- gas-phase reaction Ru(C2H5)Cp(CO) + Si(NH2)(OSiH3)3 → RuH(NHSi(OSiH3)3)(C2H5)Cp(CO), second reactant: a molecular model of an amino group on oxide; surface modeled: silicon oxynitride: transition-state theory with Eckart tunneling on ωB97M-V//ωB97X-D3(BJ) (remark: not checked against measurements) log10 per-collision reaction probability (HPL, 100 °C) -17.2, log10 per-collision reaction probability (HPL, 200 °C) -15.4, log10 per-collision reaction probability (HPL, 300 °C) -14.1, log10 per-collision reaction probability (HPL, 400 °C) -13.2
- gas-phase proton-transfer reaction MoO2Br2 + CH3CH2OH → MoO2(CH3CH2O)Br + HBr: transition-state theory with Eckart tunneling on CCSD(T)//ωB97X-D3(BJ) (remark: the same calculation in ωB97M-V missed its lab check on rates; its basis overbinds saddles with such heavy atoms, so the barrier is probably too low) log10 of the high-pressure-limit rate constant (cm³ molecule⁻¹ s⁻¹) at 100 °C -18.7, log10 of the high-pressure-limit rate constant (cm³ molecule⁻¹ s⁻¹) at 200 °C -18.0, log10 of the high-pressure-limit rate constant (cm³ molecule⁻¹ s⁻¹) at 300 °C -17.4, log10 of the high-pressure-limit rate constant (cm³ molecule⁻¹ s⁻¹) at 400 °C -17.0
- a-In-Zn-O (cation ratio In:Zn = 2:1), Zn atom (bonded to 4 O at 1.95 to 2.14 Å), quenched, defect-free, sample ID 7: LAK on r²SCAN geometries (remark: such values missed their lab check; a learned potential made the glass) ⁶⁷Zn quadrupole coupling constant (C_Q) 33.5 MHz
- regular Si-Si bond with added H and Cl near the interface of SiO2 on Si0.75Ge0.25(001) strained to Si, 1.6 angstroms inside the Si0.75Ge0.25 from interface 1: r2SCAN meta-GGA (remark: one site in one model; not checked against measurements) passivation reaction energy (negative = exothermic) with H2 and Cl2 molecules as reservoirs, E_F at mid-gap of Si0.75Ge0.25 -0.36 eV, passivation reaction energy (negative if exothermic) from HCl (Fermi level at mid-gap of Si0.75Ge0.25) 0.61 eV
- α-Al2O3 in R-3c, Y on Al's site next to interstitial O, charge +1, spin 1/2, about C1 symmetry, nucleus: Al with 6 O at 1.79 to 2.09 Å, 2.71 Å from the atom with the most spin: HSE06 hybrid DFT (remark: the isotropic part lacks core polarization) isotropic hyperfine parameter a for ²⁷Al 0.78 MHz, axial part b of the aluminum-27 hyperfine interaction (A∥ = A_iso + 2b) 1.36 MHz
- dissociation of adsorbed CH3C(CH2)CH3 into adsorbed CH3C(CH)CH3 and H on Mo/Si-terminated tetragonal MoSi2(110): rev-vdW-DF2 (remark: not checked against measurements) ΔE_rxn (species adsorbed separately) 0.20 eV
- restructured C54 TiSi2(001) with 11.5 S nm⁻² adsorbed on the initially bare surface, 1.57 nm² supercell: r²SCAN+rVV10 (remark: a rebuilt layer, which a real surface needn't reach) ⟨q_Bader⟩ before modification, lifted surface Si bonded to 4 added S -0.55 e, mean Bader charge of lifted surface Si bonded to 4 S from the added atoms, after modification 2.68 e
- the reaction CH3* → CH2* + H* on Al-terminated γ-TiAl(110) precovered with 10.2 CH3 per nm², 1.37 nm² cell: r²SCAN+rVV10//rev-vdW-DF2 (remark: not checked against measurements; the surface itself rearranges; the layer rearranges into a lower form than its reference; the layer has a lower arrangement that the search missed; may include a further rebuilding of the surface; the slab's lower magnetic state isn't used) ΔE_rxn (species adsorbed separately) -1.26 eV
- aluminum nitride, Pt-on-Al substitution, charge -2, spin 1/2, about C1 symmetry, nucleus: Al with 4 N at 1.88 to 1.89 Å, 5.08 Å from the atom with the most spin: HSE06 hybrid DFT (remark: the isotropic part lacks core polarization) aluminum-27 A-tensor principal value closest to zero 7.28 MHz, principal ²⁷Al hyperfine coupling of second-largest magnitude 7.32 MHz, largest-magnitude principal value of the ²⁷Al hyperfine tensor 9.78 MHz
- β-Si3N4(10-10) with 4.5 NH2 and 4.5 NH per nm², after replacing 4.5 NH2 per nm² by F, reaction NH2(surface) + HF(g) → F(surface) + NH3(g), 1.32 nm² cell: HSE06//r²SCAN+rVV10 (remark: not checked against measurements) average reaction energy from zero to this coverage -1.03 eV, incremental reaction energy, averaged from 3.0 per nm² up to this coverage -0.91 eV
- the aqueous cleavage of the Ge-O bond of Ge(OH)3-OGe(OH)3 (a cluster model of GeO2) by HF2⁻, 6 further explicit waters, etchant at 1 mol/L, associative path: r²SCAN-D4/SMD//B3LYP-D4 (remark: this method missed its lab check) largest free energy barrier at 25 °C measured from the reactants or any preceding minimum 13.7 kJ mol⁻¹, base-10 logarithm of the per-bond Eyring rate in s⁻¹ at 25 °C and an etchant concentration of 1 mol L⁻¹ 10.4
- an extra Co atom in amorphous silicon oxycarbide with 9% C and no H, charge 0, mean over cells' lowest sites: r2SCAN meta-GGA (remark: not checked against measurements; the glass is a bond-switching model) dissolution energy relative to bulk Co 2.26 eV, formation energy with μ_Co set to the energy of an isolated Co atom -2.36 eV
- bare wurtzite ZnO(10-10), ordered monolayer of the carboxylic acid C12H25NO2 (R-COOH → RCOO* + H*, R = 11-aminoundecyl, H* on a surface anion): optB88-vdW on rev-vdW-DF2 geometries (remark: not checked against measurements; a small difference, which magnifies errors) incremental reaction energy per added molecule (2.98 → 3.98 nm⁻², negative if exothermic) -2.8 eV, incremental reaction energy per added molecule (3.98 → 4.47 nm⁻², negative if exothermic) -2.9 eV
- rhombohedral bismuth telluride, Mo-on-Bi substitution: DD-RSH-CAM shortest Mo–Te bond length, q = 0 2.84 Å, molybdenum displacement from the lattice site in the 0 charge state 0.28 Å
- single oxygen vacancy flanked by 2 N that substitute for 2 O, near the interface of amorphous HfO2 on amorphous InGa3Zn2O8, 0.7 Å into the a-InGa3Zn2O8 from interface 1: TASK (remark: one site in one model; involves a charge at which two N have bonded as N2 or its anion; the defect moves or rebonds away from this site; includes a wider rearrangement of the stack; the same calculation in HSE06 missed its lab check) thermodynamic charge-state transition energy (+5/0) measured from the valence band top of amorphous InGa3Zn2O8 1.57 eV
- 4H-SiC(0001) with a single hydrogen atom chemisorbed on each first-layer Si atom, etch step (*C)3Si• + CH2F2(g) → (*C)3SiF + CH2F(g) (the dangling bond taking F from CH2F2), cell area 0.98 nm²: HSE06-D3(BJ)//r²SCAN+rVV10 (remark: not checked against measurements; on the hexagonally stacked one of this polytype's two terraces) reactant adsorption energy (negative if bound) -0.14 eV, E(separated products) − E(separated reactants) -1.36 eV, E(adsorbed products) − E(separated reactants) -1.52 eV, E_des of the gaseous product 0.16 eV
- ligand redistribution RuH2F3(g) + AlH3(g) → RuH3F2(g) + AlH2F(g): ωB97X-D3(BJ) r(Al-H) for the reacting bond of reactant 2 1.59 Å, BO_Mayer(Al–H) of the reacting bond in reactant 2 0.95, Hirshfeld partial charge on the Al atom of the second reactant 0.49 e
- the gas-phase ion-pair formation e⁻ + SbCl2(OiPr) → SbCl(OiPr)⁺ + Cl⁻ + e⁻: PBE0-D3(BJ)//ωB97X-D3(BJ) (remark: not checked against measurements) minimum energy thermochemically required for the reaction at 0 K 7.47 eV
- amorphous In-Ga-Zn-O (In:Ga:Zn = 1:4:1), O atom (bonded to 1 In, 2 Ga and 1 Zn; 3.99 Å from the defect) at an O vacancy (charge 0; the missing O was bonded to 3 In and 1 Ga; nearest metals Ga at 1.6 Å, In at 1.8 Å, In at 2.6 Å, In at 2.7 Å and Ga at 3.2 Å): r2SCAN meta-GGA (remark: not checked against measurements; a learned potential made the glass; with the core hole its sign may differ) initial-state O 1s core-level binding energy shift relative to the O average in the defect-free film 0.72 eV, O 1s binding energy shift without final-state effects, relative to the same atom in the absence of the defect 0.03 eV
- zinc-blende GaAs in F-43m, interstitial Rh, net spin 1 μB at charge 0 and 0 μB at charge -1: r2SCAN meta-GGA (remark: other motions may carry the capture; one vibration describes it poorly; such barriers missed their lab check, and real ones can be far lower) hole capture barrier from Marcus theory (initial charge state -1) 0.10 eV
- monoclinic hafnium oxide in P21/c, #14, complex of a Nb-on-Hf substitution and an Al-on-Hf substitution, charge +1, spin 1/2, about C1 symmetry, nucleus: Nb with 7 O at 1.94 to 2.27 Å, part of the defect, 4.04 Å from the atom with the most spin: HSE06 hybrid DFT (remark: not checked against measurements; a lower, rearranged state exists) C_Q(⁹³Nb) -84.7 MHz, electric field gradient asymmetry parameter 0.72
- tetragonal HfO2 (P42/nmc) doped with carbon on 1.56% of the anion sites, charge-balanced by oxygen vacancies on 1.56% of the O sites, Hf32CO62 supercell, cell shape and volume relaxed to zero stress: r²SCAN+rVV10 (remark: the tetragonal cell is distorted, and is tetragonal only on average) cell volume divided by the number of cation sites 33.22 Å^3
- (101) surface of α-cristobalite SiO2 with 4.9 Q³ silanols/nm², band of the O-H stretch of weakly hydrogen-bonded OH bonded to Si (the higher in wavenumber of 2 such; 3 modes per cell) at the reacting site before the step O-H* + RuCpEt(CO)2 → O-Ru(C5H5)(CO)2* + C2H6, 1.6 nm² surface cell: r²SCAN+rVV10 (remark: not checked against measurements) surface-normal component of the infrared intensity per cell 11 km/mol
- ZnO (space group P6_3mc) doped with 5.9×10²⁰ cm⁻³ of Nb replacing 1.39% of the Zn atoms, neutral dopants repeated periodically, r2SCAN lattice constants of the undoped host, site symmetry m (C_s), SOC neglected: LAK on r²SCAN geometries (remark: not checked against measurements; another form is close in energy, and other methods may prefer it) atom-projected weight of Nb at the conduction band edge E_C 0.7 %, CBM spin splitting (minority − majority) 0.010 eV
- silicon, complex of a substitutional N atom and a substitutional Ge atom, spin state with total moment 1 μB for defect charge 0 and 0 μB for defect charge -1: DD-r²SCAN + one-dimensional multiphonon theory with HSE06 coupling (remark: such values missed their lab check badly, and real capture can be far faster) electron capture cross section by direct multiphonon emission at 300 K for the defect in charge state 0 4.8e-14 cm²
- MgO in Fm-3m, interstitial O, charge 0, D3d symmetry: PBEsol at r²SCAN's lattice d(O–O) at the defect 1.421 Å
- the reaction AlH2(Me-amd)* → AlH2* + Me-amd* on Al/Cu-terminated η2-CuAl(001) (axes b < c < a), Me-amd: N,N'-dimethylacetamidinate: RPBE//rev-vdW-DF2 activation energy from the adsorbed reactant 0.08 eV, transition-state energy referenced to the vapor-phase reactant -0.69 eV
- ZrSiO4 (amorphous), one N2 molecule, min.-energy site, 1 cell, d(center–nearest atom) = 2.61 Å in pristine glass, min. contact d(N···O) = 2.65 Å: r²SCAN+rVV10 (remark: not checked against measurements; a learned potential made the glass) binding energy of the dissolved species in the host (free gas as zero, negative if bound) -0.19 eV, ZPE correction to the solution energy 0.04 eV
- a-InGaZnO4 (low density, 4.75 g/cc), O atom (bonded to 1 In and 2 Ga; to 1 In, 2 Ga and 1 Zn without the defect; 3.12 Å from the defect) at an O vacancy (charge +2; the missing O was bonded to 1 In, 1 Ga and 2 Zn; nearest metals Zn at 1.9 Å, Ga at 2.2 Å, In at 2.6 Å, Zn at 2.7 Å and Zn at 3.0 Å): HSE06 on r²SCAN geometries (remark: such values missed their lab check; a learned potential made the glass; includes a lasting rearrangement of the glass; the sign means little, as η is near 1) ¹⁷O quadrupole coupling constant (C_Q) -3.93 MHz
- a-In-Zn-O (cation ratio In:Zn = 5:1), O atom (bonded to 4 In; 3.15 Å from the defect) at interstitial H (charge +1; as a hydroxyl; nearest metals In at 2.6 Å, In at 2.8 Å, In at 2.9 Å, In at 2.9 Å and In at 3.1 Å): r2SCAN meta-GGA (remark: not checked against measurements; a learned potential made the glass; without the cell's charged background, about 0.2 eV higher per unit of positive charge; with the core hole its sign may differ) initial-state O 1s core-level binding energy shift relative to the O average in the defect-free film 0.19 eV, O 1s binding energy shift without final-state effects, relative to the same atom in the absence of the defect 0.11 eV
- the reaction SiH2I2* → SiH2I* + I* on Si-terminated CoSi2(111) precovered with 6.3 I per nm², 1.12 nm² cell: rev-vdW-DF2 (remark: the layer has a lower arrangement that the search missed; a lower path may have been missed) Si-I bond length in the transition state (breaking bond) 2.74 Å, ν_imag of the transition state (magnitude, slab frozen) 165 cm-1, net adsorbate charge at the transition state from Bader analysis -0.23 e, zero-point vibrational energy correction to the forward reaction barrier -0.03 eV
- amorphous In-Ga-Zn-O (In:Ga:Zn = 3:2:1), O atom (bonded to 3 In and 1 Zn; 3.47 Å from the defect) at an O vacancy (charge +2; the missing O was bonded to 1 In and 2 Ga; nearest metals In at 1.9 Å, Ga at 2.2 Å, Ga at 2.7 Å, Ga at 3.4 Å and Ga at 3.5 Å): r2SCAN meta-GGA (remark: such values missed their lab check; a learned potential made the glass; includes a lasting rearrangement of the glass) ¹⁷O quadrupole coupling constant (C_Q) 2.10 MHz, quadrupolar asymmetry parameter η_Q 0.43